Simulation summary

CFNSSn(010) surface [Pnma, orthorhombic], CFNSSn termination above CFNSSn / r2SCAN+rVV10 / E_surf: 0.22 J/m2
GePd3(010) surface [Cmcm, orthorhombic], Pd termination above 2 Pd / DFT (r2SCAN) / E_surf: 1.39 J/m2